Calculated properties

indium(I) iodide (InI) in Cmcm by r²SCAN+rVV10 -> theoretical Kane energy at the minimum direct band gap 2.65 eV
K6SrO4 in P-43m by DFT-r2SCAN -> theoretical Kane energy at the minimum direct band gap 0.01 eV
NaYSe2 in R-3m by r²SCAN+rVV10 -> theoretical Kane energy at the minimum direct band gap 2.48 eV
CsInF2 in C2/c by DFT-r2SCAN -> theoretical Kane energy at the minimum direct band gap 2.79 eV
K4MgMoN4 in I222, gap: HSE06, wavelength: 589, thickness: 500 by DFT-PBEsol -> theoretical Kane energy at the minimum direct band gap 0.60 eV
InGa3SeS3 in R3m by r²SCAN+rVV10 -> theoretical Kane energy at the minimum direct band gap 2.11 eV
Y3HgInCl12 in C2/m by r²SCAN+rVV10 -> theoretical Kane energy at the minimum direct band gap 0.06 eV
Li2SiTe3 in Cmc21 by r²SCAN+rVV10 -> theoretical Kane energy at the minimum direct band gap 0.12 eV, theoretical energy of the absorption threshold above the fundamental gap 0.37 eV
chalcopyrite silver aluminium selenide by r²SCAN+rVV10 -> theoretical Kane energy at the minimum direct band gap 2.64 eV, theoretical energy of the absorption threshold above the fundamental gap 0.25 eV
Sr2SiAs2F2 in P-4m2 by r²SCAN+rVV10 -> theoretical Kane energy at the minimum direct band gap 0.45 eV, theoretical energy of the absorption threshold above the fundamental gap 0.27 eV
chalcopyrite copper aluminum ditelluride, gap: HSE06, wavelength: 800, thickness: 500 by DFT-r2SCAN -> theoretical Kane energy at the minimum direct band gap 3.05 eV
CsBr4Cl in P21/m by r²SCAN+rVV10 -> theoretical Kane energy at the minimum direct band gap 0.01 eV
CaBe2N2 in I4/mcm by DFT-r2SCAN -> theoretical Kane energy at the minimum direct band gap 0.00 eV
niobium oxide dibromide (NbOBr2) in Imm2 by r²SCAN+D4 -> theoretical Kane energy at the minimum direct band gap 0.00 eV
Rb2K2BeAs2 in R-3m by DFT-r2SCAN -> theoretical Kane energy at the minimum direct band gap 0.00 eV
chalcopyrite zinc germanium phosphide by DFT-r2SCAN -> theoretical Kane energy at the minimum direct band gap 0.00 eV, theoretical energy of the absorption threshold above the fundamental gap 0.54 eV
MgZn2BN3 in P63mc by r²SCAN+rVV10 -> theoretical Kane energy at the minimum direct band gap 0.00 eV
Rb2Hg3S4 in Ibam by r²SCAN+rVV10 -> theoretical Kane energy at the minimum direct band gap 0.00 eV
HgInGaSe2 in P3m1 by r²SCAN+rVV10 -> theoretical Kane energy at the minimum direct band gap 3.21 eV
iodine monochloride (ICl) in P21/c by r²SCAN+rVV10 -> theoretical Kane energy at the minimum direct band gap 0.03 eV
wurtzite ZnTe in P63mc by r²SCAN+rVV10 -> theoretical Kane energy at the minimum direct band gap 9.20 eV, theoretical energy of the absorption threshold above the fundamental gap 0.10 eV
vacancy-ordered double perovskite cesium tellurium bromide by r²SCAN+rVV10 -> theoretical Kane energy at the minimum direct band gap 1.68 eV, theoretical energy of the absorption threshold above the fundamental gap 0.28 eV
SrAl2Se4 in I422 by DFT-r2SCAN -> theoretical Kane energy at the minimum direct band gap 0.00 eV
tetragonal niobium oxyphosphate by r²SCAN+rVV10 -> theoretical Kane energy at the minimum direct band gap 0.07 eV
Sr2AgPI2 in P63/mmc by r²SCAN+rVV10 -> theoretical Kane energy at the minimum direct band gap 6.86 eV
Sn2O3 in P21/c by DFT-r2SCAN -> theoretical Kane energy at the minimum direct band gap 0.00 eV
Cu2ZnGeSe4 in I-4 by DFT-r2SCAN -> theoretical Kane energy at the minimum direct band gap 1.81 eV
half-Heusler LiMgAs by r²SCAN+rVV10 -> theoretical Kane energy at the minimum direct band gap 13.11 eV, theoretical energy of the absorption threshold above the fundamental gap 0.71 eV
barium disulfide (BaS2) in C2/c by r²SCAN+rVV10 -> theoretical Kane energy at the minimum direct band gap 0.01 eV
AsPSe3 in P3 by r²SCAN+rVV10 -> theoretical Kane energy at the minimum direct band gap 0.44 eV
LiIn3Br6 in P21/c by r²SCAN+rVV10 -> theoretical Kane energy at the minimum direct band gap 0.15 eV
rubidium germanium iodide (RbGeI3) in R3c by r²SCAN+rVV10 -> theoretical Kane energy at the minimum direct band gap 2.97 eV, theoretical energy of the absorption threshold above the fundamental gap 0.14 eV